- LiSbS2 (space group C2/c), 121Sb Mössbauer spectrum: DFT-r2SCAN δIS (Sb, rel. to InSb) -5.54 mm/s, electric quadrupole interaction parameter eQV_zz for antimony 9.48 mm/s, main component Vzz of the EFG tensor at Sb -21.6 ×10²¹ V/m², asymmetry parameter η of the Sb EFG tensor 0.87
- BaCu4Sb2 (space group R-3m), 121Sb Mössbauer spectrum: DFT-r2SCAN δIS (Sb, rel. to InSb) 1.47 mm/s, electric quadrupole interaction parameter eQV_zz for antimony 0.74 mm/s, main component Vzz of the EFG tensor at Sb -1.68 ×10²¹ V/m², asymmetry parameter η of the Sb EFG tensor 0.00
- Ba2Au6SnSb (space group C2/m), 121Sb Mössbauer spectrum: DFT-r2SCAN δIS (Sb, rel. to InSb) -0.42 mm/s, electric quadrupole interaction parameter eQV_zz for antimony -9.65 mm/s, main component Vzz of the EFG tensor at Sb 22.0 ×10²¹ V/m², asymmetry parameter η of the Sb EFG tensor 0.58
- BaBi₂Sb (space group No. 123), Sb-121 Mossbauer data: r2SCAN+rVV10 δIS (Sb, rel. to InSb) -2.54 mm/s, electric quadrupole interaction parameter eQV_zz for antimony -12.65 mm/s, main component Vzz of the EFG tensor at Sb 28.9 ×10²¹ V/m², asymmetry parameter η of the Sb EFG tensor 0.00
- orthorhombic ZnSb (space group Pbca), 121Sb Mössbauer spectrum: r2SCAN+rVV10 δIS (Sb, rel. to InSb) 0.10 mm/s, electric quadrupole interaction parameter eQV_zz for antimony -12.18 mm/s, main component Vzz of the EFG tensor at Sb 27.8 ×10²¹ V/m², asymmetry parameter η of the Sb EFG tensor 0.60
- CaGaSbO5 (space group C2/c), 121Sb Mössbauer spectrum: DFT-r2SCAN δIS (Sb, rel. to InSb) 8.64 mm/s, electric quadrupole interaction parameter eQV_zz for antimony 1.37 mm/s, main component Vzz of the EFG tensor at Sb -3.12 ×10²¹ V/m², asymmetry parameter η of the Sb EFG tensor 0.60
- Y4SbPS2 (space group P2/m), 121Sb Mössbauer spectrum: DFT-r2SCAN δIS (Sb, rel. to InSb) 1.63 mm/s, electric quadrupole interaction parameter eQV_zz for antimony -0.74 mm/s, main component Vzz of the EFG tensor at Sb 1.68 ×10²¹ V/m², asymmetry parameter η of the Sb EFG tensor 0.43
- NaSbS2 (space group C2/m), 121Sb Mössbauer spectrum: DFT-r2SCAN δIS (Sb, rel. to InSb) -6.03 mm/s, electric quadrupole interaction parameter eQV_zz for antimony 10.67 mm/s, main component Vzz of the EFG tensor at Sb -24.3 ×10²¹ V/m², asymmetry parameter η of the Sb EFG tensor 0.07
- SrLa₂SbN (space group No. 123), Sb-121 Mossbauer data: r2SCAN+rVV10 δIS (Sb, rel. to InSb) 1.64 mm/s, electric quadrupole interaction parameter eQV_zz for antimony -0.46 mm/s, main component Vzz of the EFG tensor at Sb 1.06 ×10²¹ V/m², asymmetry parameter η of the Sb EFG tensor 0.00
- Bi12SbO20 (space group I23), 121Sb Mössbauer spectrum: DFT-r2SCAN δIS (Sb, rel. to InSb) 5.36 mm/s, electric quadrupole interaction parameter eQV_zz for antimony 0.00 mm/s
- Sr2ZnBiSb (space group Cmc21), 121Sb Mössbauer spectrum: r2SCAN+rVV10 δIS (Sb, rel. to InSb) 1.13 mm/s, electric quadrupole interaction parameter eQV_zz for antimony 7.48 mm/s, main component Vzz of the EFG tensor at Sb -17.1 ×10²¹ V/m², asymmetry parameter η of the Sb EFG tensor 0.78
- Sc₆Sb₂AsSe₃ (space group No. 12), Sb-121 Mossbauer data: DFT-r2SCAN δIS (Sb, rel. to InSb) 1.50 mm/s, electric quadrupole interaction parameter eQV_zz for antimony 0.41 mm/s, main component Vzz of the EFG tensor at Sb -0.94 ×10²¹ V/m², asymmetry parameter η of the Sb EFG tensor 0.15
- CsRbKSb (space group P-3m1), 121Sb Mössbauer spectrum: r2SCAN+rVV10 δIS (Sb, rel. to InSb) 0.87 mm/s, electric quadrupole interaction parameter eQV_zz for antimony -0.86 mm/s, main component Vzz of the EFG tensor at Sb 1.95 ×10²¹ V/m², asymmetry parameter η of the Sb EFG tensor 0.00
- MnSb₂O₄ (space group No. 135), Sb-121 Mossbauer data: DFT-r2SCAN δIS (Sb, rel. to InSb) -2.67 mm/s, electric quadrupole interaction parameter eQV_zz for antimony 16.64 mm/s, main component Vzz of the EFG tensor at Sb -38.0 ×10²¹ V/m², asymmetry parameter η of the Sb EFG tensor 0.08
- Na₂TlSbF₆ (space group No. 146), Sb-121 Mossbauer data: DFT-r2SCAN δIS (Sb, rel. to InSb) -7.20 mm/s, electric quadrupole interaction parameter eQV_zz for antimony 10.95 mm/s, main component Vzz of the EFG tensor at Sb -25.0 ×10²¹ V/m², asymmetry parameter η of the Sb EFG tensor 0.00
- Ba6SbP2I3 (space group C2/m), 121Sb Mössbauer spectrum: r2SCAN+rVV10 δIS (Sb, rel. to InSb) 1.16 mm/s, electric quadrupole interaction parameter eQV_zz for antimony -2.09 mm/s, main component Vzz of the EFG tensor at Sb 4.76 ×10²¹ V/m², asymmetry parameter η of the Sb EFG tensor 0.04
- V₄MoSb₄ (space group No. 87), Sb-121 Mossbauer data: DFT-r2SCAN δIS (Sb, rel. to InSb) 0.20 mm/s, electric quadrupole interaction parameter eQV_zz for antimony 6.72 mm/s, main component Vzz of the EFG tensor at Sb -15.3 ×10²¹ V/m², asymmetry parameter η of the Sb EFG tensor 0.25
- Zr₈Sn₂Sb (space group No. 12), Sb-121 Mossbauer data: DFT-r2SCAN δIS (Sb, rel. to InSb) 2.59 mm/s, electric quadrupole interaction parameter eQV_zz for antimony 2.31 mm/s, main component Vzz of the EFG tensor at Sb -5.26 ×10²¹ V/m², asymmetry parameter η of the Sb EFG tensor 0.72
- Mg₆ZnSb (space group No. 38), Sb-121 Mossbauer data: DFT-r2SCAN δIS (Sb, rel. to InSb) -0.83 mm/s, electric quadrupole interaction parameter eQV_zz for antimony -3.20 mm/s, main component Vzz of the EFG tensor at Sb 7.31 ×10²¹ V/m², asymmetry parameter η of the Sb EFG tensor 0.66
- YCu₂Sb₂O₄Se₂ (space group No. 139), Sb-121 Mossbauer data: r2SCAN+rVV10 δIS (Sb, rel. to InSb) -5.89 mm/s, electric quadrupole interaction parameter eQV_zz for antimony 7.89 mm/s, main component Vzz of the EFG tensor at Sb -18.0 ×10²¹ V/m², asymmetry parameter η of the Sb EFG tensor 0.00
- K₂SbB₃O₈ (space group No. 14), Sb-121 Mossbauer data: DFT-r2SCAN δIS (Sb, rel. to InSb) 8.55 mm/s, electric quadrupole interaction parameter eQV_zz for antimony 5.97 mm/s, main component Vzz of the EFG tensor at Sb -13.6 ×10²¹ V/m², asymmetry parameter η of the Sb EFG tensor 0.21
- Y4SbSe2 (space group Cmcm), 121Sb Mössbauer spectrum: r2SCAN+rVV10 δIS (Sb, rel. to InSb) 1.57 mm/s, electric quadrupole interaction parameter eQV_zz for antimony -6.19 mm/s, main component Vzz of the EFG tensor at Sb 14.1 ×10²¹ V/m², asymmetry parameter η of the Sb EFG tensor 0.90
- InSbTe3 (space group Pnma), 121Sb Mössbauer spectrum: r2SCAN+rVV10 δIS (Sb, rel. to InSb) -5.51 mm/s, electric quadrupole interaction parameter eQV_zz for antimony 7.56 mm/s, main component Vzz of the EFG tensor at Sb -17.2 ×10²¹ V/m², asymmetry parameter η of the Sb EFG tensor 0.12
- Ba4SbP2 (space group I-42d), 121Sb Mössbauer spectrum: r2SCAN+rVV10 δIS (Sb, rel. to InSb) 0.69 mm/s, electric quadrupole interaction parameter eQV_zz for antimony -0.54 mm/s, main component Vzz of the EFG tensor at Sb 1.22 ×10²¹ V/m², asymmetry parameter η of the Sb EFG tensor 0.00